Computed values

1. bare TiN(100), reaction [CH3O]* + Mo(cht)(CO)3 → [CH3O]Mo(cht)(CO)2* + CO (Mo(cht)(CO)3 = tricarbonyl(cycloheptatriene)molybdenum) at a full inhibitor layer of trimethoxy(propyl)silane (bound by Si(nPr)(OMe)3 → SiC5H13O2* + CH3O*; 1.7 per nm²), less one molecule per cell,, 1.78 nm² cell: rev-vdW-DF2//r²SCAN+rVV10 (remark: not checked against measurements; a spectator ligand has slipped on or left its metal) reaction energy with the products still adsorbed, referenced to the separated reactants -0.42 eV